{"compound": "Cd0.95Sn0.05Se", "space_group": "P63mc", "system": "random alloy", "method": "r2SCAN+rVV10", "enthalpy of mixing [meV atom⁻¹]": 12.0, "ΔH_mix/[x(1 − x)] [eV per shared site]": 0.505, "theoretical density [g/cc]": 5.57, "relative excess volume V^E/V_Vegard [%]": -0.4}
{"compound": "wolframite-type NiMoO₄ (010) surface", "space_group": "P2/c, #13", "system": "terminated by 2 O over Ni", "method": "r2SCAN+U", "azimuthally averaged tensile surface stress [N/m]": 1.2}
{"compound": "NaPrTe₂", "space_group": "Fd3̄m, #227", "system": "hydrogen interstitial, Δμ at the growth limit of lowest defect ΔH_f", "method": "r2SCAN+rVV10 with HSE06 band edges", "defect formation enthalpy with the Fermi energy at midgap [eV]": 1.75}
{"compound": "Sc₃Ga₅O₁₂", "space_group": "Ia3̄d, #230", "system": "oxygen monovacancy", "method": "HSE06", "remark": "further charges may be stable", "charge-state transition level (+2/0) referenced to the VBM [eV]": 2.99, "charge-state transition level (+2/0) under the CBM [eV]": 2.46}